DFT results

HSE06 ΔSCF on r2SCAN+rVV10 geometries run on bare monoclinic HfO2(-111), surface Hf atom (bonded to 6 O, and to N of the adsorbate; 1.3 Å below the adsorbate-free surface's top heavy atom; one of 3 alike) beside the adsorbed product of the step ZrCp(NMe2)3 → Zr(C5H5)(NMe2)2* + NMe2*, coverage 0.76 per nm² (remark: its lab check passed, but had no case like this; its calibration, in a metal, may not carry over; the product may have lower forms; less sure for a transition metal in a compound) finished: BE(Hf 4f7/2) relative to E_vac of the surface prior to adsorption (single-line experimental calibration) = 21.54 eV
harmonic transition-state theory on RPBE//rev-vdW-DF2 run on the reaction CoCl2* → CoCl* + Cl* on Si-terminated CoSi2(111) precovered with 10.8 H per nm², 1.12 nm² cell finished: log10 of the forward rate constant in s⁻¹ at 200 °C = 0.8, log10 of the forward rate constant in s⁻¹ at 300 °C = 2.9, log10 of the forward rate constant in s⁻¹ at 400 °C = 4.4, 300 °C reverse rate constant per site at unit coverages, log10(k/s⁻¹) = -1.1, common logarithm of the reaction probability per surface collision from the gas phase at 300 °C, layer blocking not included = 0.0
r2SCAN+rVV10 run on porous OSG (SiCOH) with CH3/Si = 2/3 (Si27C18O45H54 cell), reaction Si-CH3 + H2S → Si-SH + CH4 of one molecule with one Si-CH3 bond, pre-reactive complex, single site picked for low TS energy, d(Si–C) = 1.84 Å, attacked Si coordination 3 O + 1 C, leaving C coordination 3 H + 1 Si, angles to the bond at C = 111°, 111°, 112° (remark: the glass is a bond-switching model) finished: QTAIM charge of the attacked Si center = 3.15 e, Bader charge of the leaving carbon = -0.75 e, Bader effective charge of the S atom originating from the molecule = 0.05 e, Bader charge on the transferred H atom = -0.02 e
PBE0-D3(BJ) on r2SCAN+rVV10 geometries run on hydrogenated amorphous SiC with 42 atomic percent hydrogen (simulated as Si40C44H60), reaction Si-C + H2S → Si-SH + H-C of one molecule with one Si-C bond, for cleavage of one typical Si–C bond of length 1.9 Å, Si center bound to 4 C, departing C bound to 2 H and 2 Si, angles at C of 106°, 108° and 109° to the bond (remark: not checked against measurements; the glass is a bond-switching model) finished: energy of the molecular precursor state relative to the gas-phase molecule plus the empty glass = 0.27 eV
r2SCAN ΔSCF on r2SCAN+rVV10 geometries run on bare hexagonal La2O3(0001), surface O atom (bonded to 4 La; 0.8 Å below the adsorbate-free surface's top heavy atom) beside reacted HCOOH (split into CHO2 (on La) and H (on O)), coverage 0.83 per nm² (remark: its lab check passed, but had no case like this; other products may be lower; a little less sure, as it converged slowly) finished: BE(O 1s) relative to E_vac of the surface prior to adsorption (single-line experimental calibration) = 533.03 eV
r2SCAN+rVV10 run on α-quartz SiO2(10-10) with 7.6 vicinal silanols per nm², after adsorbing 6.1 HF per nm², periodic surface cell, 1.31 nm² in area (remark: from a provisional projection) finished: mean ICOHP per F-Si bond, added F with 1 Si neighbors = -9.05 eV, mean ICOBI per F–Si bond, added F with 1 Si neighbours = 0.67
rev-vdW-DF2 with HSE06 band edges run on MgZnSe2 [P-4m2], Au on Mg's site, an ordered alloy, with the pure elements as reservoirs (remark: not checked against measurements) finished: defect formation energy at mid-gap = 3.53 eV, thermodynamically stable charge state at E_F = E_VBM + E_g/2 = -1 e
r²SCAN run on tetragonal ordered In0.5Al0.5P [No. 115], rhenium-on-aluminum substitution (remark: the spin is unsure) finished: Re local moment for q = -1 (PAW sphere) = 0.47 μ_B
RPBE on rescaled r2SCAN geometries run on trigonal Cu2Al3 [No. 164], freestanding 2.91 nm (10-10) film, 25-layer slab, Al-terminated on both sides finished: density of states at the Fermi level = 0.321 states/(eV atom)
GGA-PBEsol run on Al at the Σ11 (113)[1-10] symmetric tilt grain boundary of fcc Au, solute concentration at the boundary of 1 atom/0.71 nm² (remark: the same calculation in r2SCAN missed its lab check) finished: lowest segregation energy, referenced to a substitutional site in bulk Au (negative values favour segregation) = -0.13 eV
HSE06-D3(BJ)//r2SCAN+rVV10 run on Si(100)-(2×1), with one Cl on each dimer atom, etch step (*Si)2(*SiCl)Si• + Cl2(g) → (*Si)2(*SiCl)SiCl + Cl(g) (the dangling bond taking Cl from Cl2), 1.18 nm² cell (remark: not checked against measurements; a state is metallic, and so sensitive to the k-mesh; its electronic state is in doubt; the by-product is still bonded; without the halogen atom's spin-orbit coupling) finished: E(adsorbed products) − E(separated reactants) = -2.40 eV
HSE run on a Si vacancy near the interface of pseudomorphic Ge on Si(001), 2.1 Å into the Si from interface 1, at a site bonded to 4 Si (remark: one site in one model; one charge is only metastable; the defect moves or rebonds away from this site; a nearby site is lower; a lower state of another sort isn't counted; this method missed its lab check) finished: defect level (0/-1) above E_V of germanium = -0.76 eV, depth of the (0/-1) transition level below the Ge conduction band edge = 1.21 eV, defect level (0/-1) above E_V of silicon = 0.20 eV, depth of the (0/-1) transition level below the Si conduction band edge = 0.93 eV
r²SCAN run on amorphous Ga-Zn-O with Ga:Zn = 5:1, 11 non-hydroxyl O atoms (those within 4 Å of the defect) at interstitial H (charge -1; as a hydroxyl; nearest metals Ga at 2.5 Å, Zn at 2.6 Å, Ga at 2.7 Å, Zn at 2.8 Å and Ga at 3.0 Å) (remark: not checked against measurements; a learned potential made the glass; metals trap two of the electrons; without the cell's charged background, about 0.2 eV higher per unit of positive charge) finished: mean initial-state chemical shift in O 1s binding energy with respect to the same sites in the defect-free host = 0.03 eV
HISS run on Si₂Ge≡Ge• centre near the SiO2/relaxed Si0.75Ge0.25(001) interface, 0.9 Å into the Si0.75Ge0.25 from interface 1, total charge 0, reaction: Ge• + NH3 → Ge-NH2 + H (remark: one path at one site in one model; the bonds that change differ from those named; the released atom ends up bonded, not free; not checked against measurements) finished: energy of the transition state relative to the final state = 0.12 eV
r²SCAN run on amorphous In-Zn-O with In:Zn = 5:1, O atom (bonded to 3 In and 1 Zn; 3.41 Å from the defect) at an O vacancy holding two H (charge 0; as two H on metals; the missing O was bonded to 3 In; nearest metals In at 2.0 Å, In at 2.1 Å, In at 2.2 Å, In at 3.3 Å and Zn at 3.3 Å) (remark: such values missed their lab check; a learned potential made the glass) finished: ¹⁷O QCC (C_Q) = 2.12 MHz, quadrupole asymmetry parameter η = 0.42
r2SCAN+rVV10 run on bare ZrO2(-111) in the monoclinic phase, reaction ZnEt2 → ZnEt* + Et* (dissociative adsorption), simulation box cross-sectional area: 1.33 nm2 finished: zero-point energy correction to the adsorption energy before reaction = 0.00 eV, zero-point correction to the reaction energy from the separated reactants to the product = -0.01 eV